Q: What does transition-state theory on PBEsol with r²SCAN+rVV10's prefactor give for one Al adatom on the clean monoclinic ZrO2(-111) surface (remark: the same calculation in r2SCAN+rVV10 missed its lab check on barriers)?
A: The hopping rate per path in the easiest direction at 25 °C is 0.0060 s⁻¹, the hopping rate per path in the easiest direction at 100 °C is 7.0 s⁻¹, the hopping rate per path in the easiest direction at 250 °C is 22000 s⁻¹ and the hopping rate per path in the easiest direction at 400 °C is 2e+06 s⁻¹.